Simulation summary

formula  space group  method  remark  energy relative to the composition-weighted average of Ca3GaO and Ba3GaO in their Pm-3m forms [meV/atom]
Ba2CaGaO  P4/mmm  WC  doubtful: the cell and its end members may not have kept one structure  4.297